According to LAK on r²SCAN geometries, an H atom (neighbours Ga at 1.57 Å (which has 4 O); nearest O at 2.29 and 2.64 Å) at an O vacancy holding one H (charge 0; as H on metal; the missing O was bonded to 1 In and 2 Ga; nearest metals In at 1.7 Å, Ga at 1.8 Å, In at 2.7 Å, Ga at 2.8 Å and Ga at 3.3 Å) in amorphous In-Ga-Zn-O (In:Ga:Zn = 1:2:1) (remark: a learned potential made the glass; it may ionize in a larger cell; this form is never the stable one in HSE06) has an integrated s spin density within the atom's PAW sphere of 0.004 electrons.
According to DFT-r2SCAN, a substitutional nitrogen impurity (N_O) in amorphous In-Ga-Zn-O of composition In:Ga:Zn = 1:3:2 (charge -1, as a nitride ion, with N bonded to Ga at 1.85 Å, In at 2.04 Å, Zn at 2.07 Å, In at 2.09 Å) (remark: a learned potential made the glass) has a highest harmonic LVM wavenumber of the defect in a rigid host of 775 1/cm and a net Bader charge of that nitrogen atom of -1.56 e.
According to harmonic transition-state theory on r²SCAN+rVV10//rev-vdW-DF2, the reaction Ru(tmm)* + O* → Ru* + CH2C(CH2)CH2O* on Ru(10-11) (tmm: trimethylenemethane) (remark: the same calculation in rev-vdW-DF2 missed its lab check on barriers; the saddle is only one stage's, and another may be higher; DFT didn't follow the whole path) has a log10 of the forward rate constant in site⁻¹ s⁻¹ at 200 °C and unit coverages of -12.3, a log10 of the forward rate constant in site⁻¹ s⁻¹ at 300 °C and unit coverages of -7.8, a log10 of the forward rate constant in site⁻¹ s⁻¹ at 400 °C and unit coverages of -4.6 and a log10 of the backward rate constant in site⁻¹ s⁻¹ at 300 °C and unit coverages of 2.3.
According to RPBE, rhodium [Fm-3m, no. 225] (in biaxial tension in (100), equal strains in the plane, free along its normal) (remark: past the first instability in r2SCAN) has an in-plane Cauchy stress (σ1 + σ2)/2 under 8% biaxial strain of 19.8 GPa, an in-plane Cauchy stress (σ1 + σ2)/2 under 9.4% biaxial strain of 20.5 GPa, an in-plane Cauchy stress (σ1 + σ2)/2 under 10% biaxial strain of 20.4 GPa, an in-plane Cauchy stress (σ1 + σ2)/2 under 10.5% biaxial strain of 20.1 GPa, an in-plane Cauchy stress (σ1 + σ2)/2 under 11% biaxial strain of 19.6 GPa and an in-plane Cauchy stress (σ1 + σ2)/2 under 12% biaxial strain of 16.8 GPa.
According to DFT-r2SCAN, Se on O's site in monoclinic HfO2 [P21/c] (on the O site with 4 Hf neighbours at a mean 2.20 Å, net spin 1 μB at charge +5 and 0 μB at charge +4) (remark: it has rearranged away from the named sites; one charge is never the lowest (negative U); an unsure charge correction; one charge would lose its carrier to a band; the host also self-traps holes; from an extrapolated curve; such barriers missed their lab check, and real ones can be far lower) has a Marcus barrier for hole capture in charge state +4 of 0.51 eV.
According to r²SCAN+rVV10, a Pca2_1 Hf0.5Zr0.5O2 (011) slab in vacuum (8 cation layers) (polar axis c, Hf and Zr in alternate planes, with 3 H2O taken up on each face and 1 × (H⁺ taken off on the positive face and H⁺ added on the negative face) per 37 Å² cell) (remark: not checked against measurements) has a mean bond distance of H2O with 1 neighboring cation at the surface with positive polarization charge of 2.16 angstrom and an average net Bader charge of 1-fold cation-coordinated H2O at the positive polar surface of 0.01 e.
According to DFT-HSE06, a stack of amorphous ZrO2 on amorphous SiO2 (interface 1) (remark: one small model of the interface; this method missed its lab check) has a valence band discontinuity, Ev of amorphous ZrO2 minus Ev of amorphous SiO2 of 0.78 eV and a conduction band offset (CBO) of amorphous SiO2 relative to amorphous ZrO2, positive if the SiO2 CBM is higher of 1.63 eV.
At the HISS level, C on Ge's site next to a vacancy of Ge in diamond-cubic Ge [Fd-3m] (net spin 1 μB at charge -1 and 2 μB at charge -2) (remark: the spin is unsure; this method missed its lab check) shows a trap level Et − Ev (1-/2-) of 0.57 eV and a trap depth Ec − Et (1-/2-) of 0.50 eV.
According to transition-state theory on optB88-vdW//r²SCAN+rVV10, the reaction [C5H7O2]* + Ru(EtCp)(dmpd) → dmpd* + [C5H7O2]Ru(EtCp) (Ru(EtCp)(dmpd) = (2,4-dimethylpentadienyl)(ethylcyclopentadienyl)ruthenium) at a full inhibitor layer of acetylacetone (enol) (bound by Hacac + NH2* → C5H7O2* + NH3; 3.4 per nm²) on amorphous Si3N4 with 4.3 NH2 and 4.3 NH per nm² (1.16 nm² cell, gas at 10 Pa) (remark: not checked against measurements; a structure isn't fully relaxed; from a constrained structure, not a true saddle; its edge-sharing tetrahedra may be unusually reactive; one patch of a glass that a learned potential made; the final products' energy is unknown; the slab has a lower form; with estimated vibrations) has a log10 of the net rate per site in s⁻¹ at 150 °C, ignoring competing reactions of -86.8, a log10 of the net rate per site in s⁻¹ at 250 °C, ignoring competing reactions of -70.4 and a log10 of the net rate per site in s⁻¹ at 350 °C, ignoring competing reactions of -59.2.
At the r²SCAN-D4//ωB97X-D3(BJ) level, I atom elimination from WOI upon gas-phase electron capture to leave the WO⁻ anion (remark: not checked against measurements; includes a large, rough spin-orbit shift) shows a thermodynamic threshold (T = 0 K) of 2.41 eV.
According to harmonic transition-state theory on RPBE//rev-vdW-DF2, the reaction Al(C2H5)2* + TiCpCl3* → Al(C2H5)2Cl* + TiCpCl2* on Al-terminated Al3Ti(110) (remark: a lower minimum lies just before the saddle) has a log10 of the forward rate constant in site⁻¹ s⁻¹ at 200 °C and unit coverages of 5.7, a log10 of the forward rate constant in site⁻¹ s⁻¹ at 300 °C and unit coverages of 6.6 and a log10 of the forward rate constant in site⁻¹ s⁻¹ at 400 °C and unit coverages of 7.2.
According to ωB97M-V/C-PCM//B3LYP-D4, the cleavage of the Si–Si bond in the Si cluster model SiH2(SiH3)-SiH3 by aqueous H2F3⁻ (3 further explicit waters, etchant at 1 mol/L, associative path) (remark: this method missed its lab check) has a Gibbs energy of activation at 25 °C taken as the largest increase from the reactants or any preceding minimum of 107.3 kJ mol⁻¹ and a log10 of the Eyring rate constant per bond (s⁻¹) at 25 °C and 1 M etchant of -6.0.
At the r²SCAN+rVV10 level, Si2Cl6 on W(110) precovered with 0.5 ML O in threefold hollow sites, (2×1) cell (coverage 0.88 per nm², intact) (remark: not checked against measurements; at best metastable, as a reacted form is lower in r2SCAN+rVV10) shows an adsorption energy (negative if bound) of -0.76 eV.
At the harmonic transition-state theory on RPBE//rev-vdW-DF2 level, SiH2* dissociation into SiH* + H* on ScSi(010) (Sc/Si termination, c < a < b setting) (remark: the program warned about an electronic state; the barrier may be too low, as DFT didn't follow the whole path) shows a log10(kf/s⁻¹) at 200 °C of 11.0, a log10(kf/s⁻¹) at 300 °C of 11.4, a log10(kf/s⁻¹) at 400 °C of 11.7 and a log10 of the backward rate constant in site⁻¹ s⁻¹ at 300 °C and unit coverages of 6.9.
According to r²SCAN+rVV10//rev-vdW-DF2, the surface reaction NH3(ads) + Br(ads) → NH2(ads) + HBr(ads) on Mo(321) (remark: not checked against measurements) has a ΔE of reaction with adsorbates at infinite separation of 1.52 eV.
According to DFT-r2SCAN, an In atom (bonded to 6 O at 2.09 to 2.27 Å) in amorphous In-Ga-Zn-O (In:Ga:Zn = 2:2:1) (defect-free, quenched sample 5) (remark: such values missed their lab check, which had only other elements; a learned potential made the glass) has a ¹¹⁵In NQCC (C_Q) of 157 MHz and an asymmetry parameter of the nuclear quadrupole interaction of 0.51.